Relaxed structures from a DFT study of B on Ga's site at the threading edge (a-type) dislocation in GaN (P63mc)

They can include metastable forms and reference structures, such as a clean host or a free molecule. Learned potentials proposed many of the starting structures, and made any amorphous part.

The defect in the dipole's cell (BGa339N340), relaxed in r2SCAN:
680
Lattice="27.1054 0 -0.0001 1.511 27.6512 -0.0001 0 0 10.3674" pbc="T T T"
Ga 19.546 1.523 0.007
Ga 16.227 1.556 0.001
Ga 22.895 1.622 0.003
Ga 12.835 1.756 0
Ga 26.279 1.781 0.003
Ga 9.436 1.946 0
Ga 2.574 1.951 0.001
Ga 17.899 4.272 0.001
Ga 21.173 4.276 0.001
Ga 4.133 4.748 0.002
Ga 7.877 4.752 0.002
Ga 19.53 7.008 0
Ga 22.725 7.042 -0.001
Ga 16.346 7.06 -0.001
Ga 17.978 9.802 0.002
Ga 21.075 9.779 0.002
Ga 14.915 9.928 0.001
Ga 24.164 9.866 0.003
Ga 11.899 10.112 0
Ga 27.193 10.064 0.002
Ga 19.518 12.549 0.001
Ga 22.574 12.584 0.002
Ga 16.493 12.682 0
Ga 25.58 12.787 0.001
Ga 13.496 12.876 -0.001
Ga 1.437 13.073 0
Ga 10.523 13.109 -0.001
Ga 4.448 13.269 0
Ga 7.511 13.28 -0.001
Ga 24.006 15.498 0.001
Ga 12.068 15.845 0
Ga 26.967 15.79 0.001
Ga 2.887 15.98 0.003
Ga 9.038 16.004 0.001
Ga 5.961 16.053 0.002
Ga 22.398 18.161 0
Ga 25.305 18.518 0.005
Ga 1.261 18.693 0.005
Ga 10.606 18.734 0
Ga 4.369 18.796 0.003
Ga 7.495 18.809 0.002
Ga 23.157 21.226 0.016
Ga 26.502 21.349 0.003
Ga 2.656 21.492 0.001
Ga 5.886 21.557 0
Ga 24.665 23.973 0.015
Ga 27.99 24.117 0.001
Ga 4.211 24.25 0
Ga 19.392 26.359 0.021
Ga 22.84 26.527 0.023
Ga 15.943 26.645 0
Ga 26.206 26.703 0.006
Ga 12.55 26.838 -0.001
Ga 2.474 26.861 0.003
Ga 5.848 27.003 0
B 21.786 24.058 0.167
N 21.592 23.888 1.593
N 17.98 9.811 1.947
N 21.079 9.786 1.946
N 14.91 9.94 1.948
N 24.17 9.874 1.946
N 11.882 10.127 1.946
N 27.211 10.073 1.944
N 3.037 10.388 1.925
N 8.946 10.409 1.925
N 5.992 10.651 1.901
N 19.524 12.565 1.937
N 22.568 12.599 1.937
N 16.5 12.694 1.941
N 25.575 12.797 1.941
N 13.504 12.895 1.943
N 1.432 13.081 1.938
N 10.531 13.121 1.938
N 4.436 13.297 1.93
N 7.525 13.309 1.93
N 21.029 15.313 1.92
N 18.038 15.423 1.93
N 24.011 15.501 1.933
N 15.067 15.657 1.94
N 26.966 15.8 1.942
N 12.077 15.862 1.941
N 2.881 15.995 1.941
N 9.05 16.022 1.94
N 5.964 16.066 1.941
N 19.556 18.119 1.907
N 22.473 18.172 1.914
N 16.657 18.393 1.93
N 25.359 18.52 1.94
N 13.66 18.599 1.94
N 1.283 18.702 1.945
N 10.606 18.746 1.944
N 4.378 18.802 1.946
N 7.5 18.816 1.946
N 18.496 21.074 1.91
N 23.486 21.2 1.926
N 15.438 21.277 1.94
N 12.283 21.44 1.947
N 17.36 23.893 1.946
N 19.544 1.519 1.972
N 16.222 1.552 1.968
N 22.9 1.61 1.967
N 12.831 1.735 1.966
N 26.283 1.755 1.966
N 2.58 1.929 1.968
N 9.43 1.925 1.968
N 6.006 2.096 1.974
N 14.608 4.348 1.963
N 17.896 4.266 1.963
N 21.177 4.265 1.964
N 24.494 4.358 1.962
N 0.749 4.517 1.965
N 11.257 4.524 1.965
N 4.181 4.721 1.973
N 7.83 4.726 1.973
N 19.531 7.007 1.956
N 22.739 7.039 1.956
N 16.334 7.062 1.956
N 13.134 7.194 1.957
N 25.964 7.164 1.956
N 2.1 7.379 1.953
N 9.902 7.401 1.954
N 5.215 7.803 1.952
N 6.784 7.806 1.953
N 26.598 21.354 1.952
N 2.686 21.489 1.953
N 9.098 21.535 1.951
N 5.895 21.553 1.953
N 24.707 23.946 1.966
N 14.068 24.068 1.952
N 28.01 24.102 1.961
N 4.216 24.234 1.96
N 10.782 24.214 1.957
N 7.503 24.274 1.959
N 19.386 26.4 1.974
N 22.819 26.543 1.981
N 15.937 26.628 1.966
N 26.201 26.676 1.969
N 2.474 26.836 1.965
N 12.548 26.817 1.963
N 5.844 26.98 1.966
N 9.181 26.974 1.966
Ga 19.898 19.944 2.483
Ga 22.131 20.009 2.497
Ga 23.057 22.998 2.534
Ga 21.145 25.546 2.518
Ga 17.884 0.631 2.592
Ga 21.244 0.712 2.607
Ga 14.484 0.815 2.593
Ga 24.624 0.856 2.598
Ga 0.913 1.02 2.596
Ga 11.091 1.003 2.594
Ga 4.322 1.183 2.592
Ga 7.688 1.178 2.591
Ga 16.24 3.409 2.593
Ga 19.535 3.371 2.595
Ga 22.856 3.447 2.596
Ga 12.896 3.576 2.593
Ga 26.207 3.589 2.595
Ga 2.498 3.768 2.598
Ga 9.509 3.767 2.597
Ga 6.006 3.975 2.598
Ga 17.919 6.111 2.595
Ga 21.143 6.109 2.595
Ga 14.701 6.197 2.592
Ga 24.385 6.195 2.594
Ga 0.538 6.352 2.593
Ga 11.46 6.366 2.592
Ga 3.824 6.543 2.594
Ga 8.182 6.552 2.594
Ga 19.524 8.847 2.595
Ga 16.408 8.905 2.596
Ga 22.652 8.878 2.596
Ga 13.33 9.04 2.596
Ga 25.759 8.999 2.597
Ga 1.7 9.203 2.598
Ga 10.294 9.234 2.597
Ga 4.611 9.56 2.59
Ga 7.379 9.568 2.59
Ga 17.98 11.645 2.594
Ga 21.057 11.616 2.594
Ga 24.127 11.707 2.595
Ga 14.944 11.784 2.593
Ga 27.145 11.915 2.593
Ga 11.942 11.979 2.592
Ga 3.002 12.207 2.593
Ga 8.969 12.23 2.592
Ga 5.984 12.406 2.592
Ga 19.51 14.383 2.589
Ga 22.567 14.417 2.59
Ga 16.492 14.526 2.589
Ga 25.57 14.629 2.591
Ga 13.51 14.741 2.59
Ga 1.428 14.911 2.593
Ga 10.519 14.953 2.591
Ga 4.439 15.1 2.595
Ga 7.499 15.113 2.594
Ga 21.03 17.113 2.572
Ga 18.048 17.239 2.582
Ga 23.998 17.322 2.587
Ga 15.099 17.497 2.588
Ga 26.928 17.634 2.593
Ga 12.093 17.698 2.589
Ga 2.855 17.816 2.595
Ga 9.038 17.845 2.592
Ga 5.944 17.886 2.593
Ga 16.897 20.196 2.581
Ga 25.089 20.334 2.587
Ga 13.812 20.429 2.581
Ga 1.126 20.523 2.589
Ga 4.308 20.628 2.591
Ga 7.494 20.644 2.59
Ga 10.667 20.575 2.587
Ga 15.637 23.101 2.58
Ga 26.394 23.174 2.597
Ga 2.592 23.318 2.591
Ga 12.387 23.271 2.586
Ga 5.87 23.385 2.59
Ga 9.129 23.369 2.589
Ga 17.592 25.711 2.591
Ga 24.546 25.769 2.6
Ga 14.193 25.896 2.589
Ga 27.927 25.932 2.595
Ga 4.187 26.073 2.592
Ga 7.511 26.116 2.59
Ga 10.831 26.054 2.589
Ga 18.718 22.781 2.657
N 17.924 6.114 4.548
N 21.137 6.112 4.548
N 14.723 6.197 4.546
N 24.358 6.194 4.547
N 0.454 6.339 4.542
N 11.543 6.354 4.543
N 3.564 6.5 4.522
N 8.442 6.509 4.523
N 19.521 8.839 4.54
N 16.41 8.894 4.54
N 22.646 8.87 4.539
N 13.346 9.025 4.538
N 25.742 8.984 4.537
N 1.66 9.181 4.533
N 10.334 9.212 4.534
N 4.537 9.544 4.503
N 7.453 9.552 4.503
N 17.97 11.627 4.533
N 21.056 11.6 4.533
N 24.136 11.687 4.533
N 14.937 11.767 4.535
N 27.151 11.898 4.534
N 11.938 11.96 4.536
N 2.997 12.202 4.524
N 8.974 12.224 4.524
N 5.984 12.371 4.512
N 19.497 14.353 4.521
N 22.582 14.385 4.522
N 16.487 14.516 4.528
N 25.579 14.616 4.53
N 13.505 14.726 4.535
N 1.434 14.901 4.532
N 10.512 14.943 4.532
N 4.444 15.084 4.529
N 7.491 15.096 4.529
N 21.033 17.029 4.491
N 18.073 17.24 4.512
N 23.98 17.313 4.517
N 15.126 17.496 4.533
N 26.91 17.627 4.537
N 12.1 17.69 4.536
N 2.849 17.809 4.538
N 9.035 17.836 4.536
N 5.94 17.881 4.537
N 20.229 19.863 4.534
N 21.8 19.897 4.543
N 17.091 20.23 4.532
N 24.93 20.328 4.549
N 13.873 20.432 4.541
N 28.181 20.527 4.548
N 4.292 20.633 4.546
N 7.493 20.648 4.544
N 10.683 20.577 4.543
N 19.157 22.924 4.517
N 22.89 22.981 4.517
N 15.737 23.113 4.545
N 12.413 23.282 4.549
N 9.134 23.381 4.55
N 21.069 25.552 4.511
N 17.873 0.66 4.565
N 21.223 0.701 4.574
N 14.485 0.84 4.558
N 24.612 0.869 4.56
N 0.907 1.043 4.56
N 11.093 1.025 4.558
N 4.325 1.213 4.563
N 7.683 1.207 4.562
N 16.238 3.427 4.556
N 19.535 3.384 4.557
N 22.846 3.451 4.558
N 12.903 3.592 4.555
N 26.194 3.602 4.556
N 2.483 3.779 4.562
N 9.523 3.778 4.562
N 6.006 4.033 4.574
N 26.329 23.181 4.564
N 2.572 23.334 4.554
N 5.865 23.399 4.551
N 17.611 25.733 4.556
N 24.507 25.769 4.566
N 14.204 25.913 4.554
N 27.912 25.951 4.558
N 4.186 26.097 4.557
N 7.511 26.136 4.555
N 10.832 26.075 4.555
Ga 4.887 7.722 5.087
Ga 7.114 7.727 5.088
Ga 19.539 1.54 5.188
Ga 16.214 1.583 5.187
Ga 22.885 1.612 5.191
Ga 12.832 1.759 5.185
Ga 26.271 1.772 5.187
Ga 2.572 1.949 5.185
Ga 9.435 1.945 5.184
Ga 6.006 2.128 5.181
Ga 17.897 4.279 5.185
Ga 21.174 4.279 5.185
Ga 14.612 4.364 5.182
Ga 24.481 4.367 5.184
Ga 0.725 4.526 5.18
Ga 11.277 4.535 5.179
Ga 4.133 4.747 5.186
Ga 7.877 4.752 5.186
Ga 19.53 7.01 5.184
Ga 22.725 7.042 5.183
Ga 16.345 7.063 5.183
Ga 13.179 7.193 5.18
Ga 25.917 7.162 5.181
Ga 1.951 7.368 5.181
Ga 10.05 7.391 5.18
Ga 17.977 9.803 5.186
Ga 21.076 9.779 5.186
Ga 14.915 9.93 5.185
Ga 24.165 9.865 5.187
Ga 11.899 10.114 5.184
Ga 27.193 10.062 5.186
Ga 3.013 10.386 5.18
Ga 8.971 10.407 5.18
Ga 5.991 10.575 5.168
Ga 19.517 12.548 5.185
Ga 22.575 12.58 5.186
Ga 16.494 12.684 5.183
Ga 25.581 12.784 5.185
Ga 13.497 12.879 5.183
Ga 1.438 13.071 5.184
Ga 10.524 13.111 5.183
Ga 4.448 13.269 5.183
Ga 7.512 13.281 5.183
Ga 21.031 15.272 5.183
Ga 18.044 15.418 5.181
Ga 24.008 15.49 5.184
Ga 15.067 15.645 5.182
Ga 12.07 15.847 5.184
Ga 26.97 15.784 5.186
Ga 2.888 15.979 5.187
Ga 9.039 16.005 5.185
Ga 5.962 16.053 5.186
Ga 19.635 18.096 5.179
Ga 22.403 18.138 5.181
Ga 16.711 18.395 5.185
Ga 25.317 18.5 5.192
Ga 13.681 18.587 5.183
Ga 1.264 18.691 5.189
Ga 10.609 18.735 5.185
Ga 4.371 18.796 5.187
Ga 7.497 18.81 5.186
Ga 18.818 21.082 5.182
Ga 23.205 21.168 5.184
Ga 15.54 21.268 5.179
Ga 26.505 21.343 5.186
Ga 12.316 21.436 5.18
Ga 2.657 21.492 5.185
Ga 9.105 21.536 5.183
Ga 5.888 21.557 5.184
Ga 21.064 23.694 5.162
Ga 17.467 23.901 5.194
Ga 24.575 23.928 5.189
Ga 14.11 24.072 5.183
Ga 27.973 24.113 5.189
Ga 4.208 24.249 5.185
Ga 10.792 24.225 5.182
Ga 7.504 24.287 5.183
Ga 19.383 26.449 5.183
Ga 22.747 26.488 5.18
Ga 15.941 26.653 5.187
Ga 26.175 26.683 5.188
Ga 12.552 26.836 5.184
Ga 2.465 26.856 5.186
Ga 5.846 27.002 5.184
Ga 9.179 26.995 5.183
N 26.274 1.745 7.15
N 14.609 4.348 7.148
N 17.897 4.263 7.147
N 21.175 4.26 7.147
N 24.486 4.346 7.147
N 0.745 4.512 7.149
N 11.258 4.523 7.149
N 19.531 7.005 7.14
N 22.738 7.036 7.14
N 16.334 7.061 7.14
N 13.135 7.194 7.141
N 25.961 7.159 7.14
N 2.099 7.377 7.137
N 9.902 7.401 7.138
N 5.215 7.802 7.136
N 6.784 7.806 7.137
N 17.981 9.81 7.131
N 21.079 9.784 7.13
N 14.911 9.94 7.132
N 24.169 9.872 7.13
N 11.882 10.127 7.129
N 27.21 10.071 7.128
N 3.037 10.388 7.109
N 8.946 10.409 7.109
N 5.991 10.651 7.085
N 19.523 12.564 7.121
N 22.568 12.597 7.121
N 16.5 12.694 7.124
N 25.575 12.796 7.125
N 13.505 12.897 7.127
N 1.431 13.081 7.122
N 10.531 13.122 7.122
N 4.436 13.297 7.114
N 7.525 13.309 7.114
N 21.029 15.309 7.104
N 18.037 15.423 7.113
N 24.011 15.498 7.117
N 15.07 15.664 7.124
N 26.964 15.802 7.127
N 12.078 15.864 7.125
N 2.88 15.996 7.125
N 9.051 16.022 7.124
N 5.964 16.067 7.124
N 19.556 18.111 7.091
N 22.473 18.158 7.095
N 16.668 18.417 7.117
N 25.351 18.526 7.129
N 13.664 18.603 7.124
N 1.278 18.704 7.129
N 10.608 18.747 7.127
N 4.376 18.803 7.13
N 7.5 18.817 7.129
N 18.545 21.127 7.085
N 23.445 21.22 7.134
N 15.456 21.283 7.124
N 12.291 21.439 7.131
N 26.579 21.352 7.135
N 2.678 21.488 7.137
N 9.1 21.534 7.135
N 5.893 21.552 7.137
N 21.029 23.599 7.129
N 17.454 23.877 7.127
N 14.1 24.059 7.137
N 27.977 24.095 7.147
N 4.207 24.232 7.144
N 10.79 24.212 7.141
N 7.503 24.273 7.143
N 26.177 26.655 7.149
N 2.466 26.83 7.148
N 12.552 26.813 7.147
N 5.842 26.978 7.15
N 9.182 26.973 7.149
N 19.538 1.513 7.153
N 16.223 1.551 7.157
N 22.879 1.578 7.155
N 12.832 1.733 7.15
N 2.577 1.925 7.152
N 9.431 1.924 7.151
N 6.006 2.095 7.158
N 4.18 4.719 7.157
N 7.83 4.725 7.157
N 24.575 23.912 7.157
N 19.399 26.398 7.181
N 22.736 26.444 7.16
N 15.943 26.623 7.15
Ga 19.888 19.94 7.679
Ga 22.115 19.988 7.677
Ga 17.885 0.621 7.784
Ga 21.215 0.661 7.77
Ga 14.487 0.809 7.779
Ga 24.614 0.84 7.779
Ga 0.909 1.016 7.779
Ga 11.092 1 7.777
Ga 4.321 1.181 7.776
Ga 7.688 1.176 7.775
Ga 16.241 3.407 7.779
Ga 19.535 3.364 7.78
Ga 22.846 3.428 7.778
Ga 12.897 3.574 7.777
Ga 26.203 3.582 7.778
Ga 2.497 3.765 7.782
Ga 9.51 3.766 7.781
Ga 6.005 3.974 7.782
Ga 17.92 6.109 7.778
Ga 21.143 6.105 7.778
Ga 14.701 6.196 7.777
Ga 24.382 6.188 7.777
Ga 0.537 6.349 7.776
Ga 11.46 6.365 7.775
Ga 3.823 6.542 7.777
Ga 8.182 6.551 7.777
Ga 19.524 8.845 7.779
Ga 16.408 8.904 7.779
Ga 22.652 8.876 7.78
Ga 13.33 9.04 7.779
Ga 25.758 8.996 7.781
Ga 1.7 9.202 7.782
Ga 10.294 9.234 7.78
Ga 4.611 9.559 7.774
Ga 7.379 9.568 7.774
Ga 17.98 11.644 7.777
Ga 21.057 11.615 7.777
Ga 24.127 11.706 7.779
Ga 14.944 11.784 7.777
Ga 27.145 11.914 7.777
Ga 11.943 11.98 7.776
Ga 3.002 12.208 7.777
Ga 8.97 12.231 7.776
Ga 5.984 12.407 7.776
Ga 19.508 14.382 7.773
Ga 22.567 14.415 7.775
Ga 16.492 14.527 7.773
Ga 25.57 14.628 7.776
Ga 13.513 14.745 7.773
Ga 1.427 14.912 7.777
Ga 10.52 14.954 7.775
Ga 4.439 15.101 7.778
Ga 7.499 15.113 7.778
Ga 21.028 17.108 7.76
Ga 18.044 17.241 7.767
Ga 23.998 17.318 7.773
Ga 15.108 17.51 7.77
Ga 26.923 17.639 7.779
Ga 12.096 17.701 7.773
Ga 2.852 17.818 7.778
Ga 9.039 17.846 7.776
Ga 5.943 17.887 7.777
Ga 16.944 20.241 7.766
Ga 25.065 20.345 7.777
Ga 13.827 20.435 7.766
Ga 28.219 20.527 7.773
Ga 4.303 20.629 7.774
Ga 7.494 20.645 7.773
Ga 10.671 20.577 7.77
Ga 19.064 22.88 7.821
Ga 22.884 22.985 7.792
Ga 15.712 23.103 7.763
Ga 26.339 23.169 7.762
Ga 2.576 23.317 7.772
Ga 12.404 23.27 7.766
Ga 5.866 23.385 7.773
Ga 9.132 23.368 7.771
Ga 21.09 25.448 7.82
Ga 17.604 25.695 7.779
Ga 24.514 25.746 7.771
Ga 14.2 25.889 7.773
Ga 27.915 25.926 7.776
Ga 4.183 26.071 7.775
Ga 7.511 26.115 7.774
Ga 10.834 26.052 7.773
N 21.232 0.7 9.738
N 14.488 0.833 9.742
N 24.623 0.882 9.741
N 0.911 1.047 9.742
N 11.093 1.027 9.742
N 4.326 1.214 9.746
N 7.683 1.208 9.746
N 16.247 3.408 9.742
N 19.535 3.37 9.742
N 22.847 3.454 9.738
N 12.906 3.589 9.739
N 26.197 3.607 9.738
N 2.484 3.781 9.745
N 9.524 3.779 9.745
N 17.924 6.109 9.732
N 21.136 6.11 9.732
N 14.726 6.191 9.731
N 24.358 6.196 9.729
N 0.455 6.342 9.726
N 11.544 6.352 9.726
N 3.564 6.501 9.706
N 8.442 6.509 9.706
N 19.522 8.838 9.724
N 16.41 8.892 9.723
N 22.646 8.869 9.723
N 13.347 9.022 9.722
N 25.742 8.986 9.721
N 1.66 9.183 9.716
N 10.334 9.211 9.717
N 4.537 9.545 9.686
N 7.453 9.552 9.686
N 17.971 11.627 9.717
N 21.056 11.601 9.717
N 24.135 11.69 9.717
N 14.937 11.765 9.719
N 27.149 11.9 9.718
N 11.937 11.957 9.719
N 2.996 12.203 9.708
N 8.973 12.224 9.708
N 5.983 12.371 9.696
N 19.499 14.355 9.705
N 22.581 14.39 9.707
N 16.486 14.513 9.712
N 25.576 14.62 9.715
N 13.501 14.722 9.717
N 1.43 14.904 9.716
N 10.51 14.941 9.716
N 4.443 15.084 9.712
N 7.49 15.096 9.712
N 21.033 17.041 9.678
N 18.071 17.236 9.696
N 23.972 17.324 9.703
N 15.114 17.483 9.714
N 26.901 17.636 9.721
N 12.094 17.686 9.719
N 2.845 17.81 9.721
N 9.032 17.835 9.72
N 5.937 17.88 9.72
N 20.209 19.879 9.727
N 21.785 19.928 9.734
N 17.055 20.197 9.719
N 13.856 20.424 9.724
N 24.903 20.364 9.732
N 28.176 20.529 9.732
N 4.29 20.632 9.729
N 7.489 20.647 9.727
N 10.676 20.575 9.726
N 18.895 22.861 9.695
N 15.663 23.109 9.726
N 26.349 23.184 9.729
N 2.577 23.333 9.734
N 12.39 23.281 9.729
N 5.865 23.399 9.733
N 9.127 23.38 9.732
N 17.603 25.713 9.745
N 24.561 25.796 9.738
N 14.198 25.915 9.739
N 27.926 25.955 9.74
N 4.19 26.098 9.74
N 7.511 26.136 9.738
N 10.829 26.077 9.739
N 17.903 0.595 9.756
N 6.006 4.034 9.758
N 22.854 23.153 9.8
N 21.256 25.347 9.828
Ga 4.888 7.723 10.271
Ga 7.114 7.727 10.271
Ga 18.769 21.117 10.33
Ga 15.524 21.263 10.348
Ga 17.421 23.847 10.319
Ga 6.006 2.129 10.365
Ga 14.617 4.355 10.365
Ga 24.482 4.37 10.366
Ga 0.727 4.53 10.363
Ga 11.278 4.534 10.362
Ga 13.181 7.189 10.363
Ga 25.917 7.164 10.365
Ga 1.951 7.37 10.365
Ga 10.051 7.39 10.364
Ga 3.012 10.388 10.364
Ga 8.971 10.406 10.363
Ga 5.992 10.575 10.352
Ga 21.031 15.281 10.366
Ga 18.043 15.417 10.364
Ga 15.063 15.639 10.364
Ga 19.627 18.108 10.359
Ga 16.696 18.385 10.358
Ga 13.675 18.583 10.365
Ga 12.307 21.435 10.361
Ga 9.101 21.536 10.366
Ga 14.081 24.07 10.355
Ga 10.782 24.226 10.363
Ga 7.502 24.287 10.366
Ga 9.178 26.996 10.366
